Computed values

## an O vacancy near the interface of amorphous Al2O3 on amorphous InGa3Zn2O8, 5.2 Å into the amorphous Al2O3 from interface 1, at a site bonded to 4 Al
TASK results
remark: one site in one model; shallow levels aren't counted; a lower structure may be missing
charge state stable throughout the band gap of amorphous InGa$_{3}$Zn$_{2}$O$_{8}$: 2 e

## near-interface Sn_Ga in an a-HfO$_{2}$/a-InGa$_{3}$Zn$_{2}$O$_{8}$ stack, 6.3 Å into the amorphous InGa3Zn2O8 from interface 1
r²SCAN results
remark: one site in one model; shallow levels aren't counted
charge state stable throughout the band gap of amorphous InGa$_{3}$Zn$_{2}$O$_{8}$: 1 e